DFT results

Q: What does DFT-r2SCAN give for Pa2Ru5B4 (Fmmm)?
A: The density is 11.27 g/cm³, the energy above competing phases is 85 meV/atom, the cohesive energy is 6.82 eV/atom and the states at Fermi level is 0.51 per eV per atom.

Experiment gives Bi2O3 (phase not stated) a band gap of 2.8 eV (300 K, direct).
Task: estimate the DFT-HSE06 result for Bi₂O₃ (Cmc2₁).
Answer: calculated band gap 3.27 eV

Q: What does a learned potential, on a structure that the potential relaxed and DFT didn't give for NaB2AsO6 (R-3)?
A: The volume by a learned potential, on a structure that it relaxed and DFT didn't is 9.54 Å³ per atom, the formation energy by a learned potential, on a structure that it relaxed and DFT didn't is -2.211 eV per atom and the energy above rivals by a learned potential, on a structure that it relaxed and DFT didn't is 34 meV per atom.

Task: estimate the r2SCAN+rVV10 result for CoCl (P6₃/mmc).
Answer: density 5.04 g/cm³, energy above competing phases 417 meV/atom and cohesive energy 3.54 eV/atom

Q: What does DFT-r2SCAN give for Li₃BiF₆ (Cc)?
A: The energy of formation is -2.90 eV/atom.

Task: estimate the DFT-PBEsol result for Li₂Cu₅S₅ (P3m1).
Answer: net moment 0.00 μB/atom

Q: What does r2SCAN+U give for La₂CuFeO₆ (P2₁/c)?
A: The net moment is 0.30 μB/atom.

Q: What does DFT-r2SCAN give for Na₃CoH₆ (Fm-3m)?
A: The energy of formation is -0.29 eV/atom.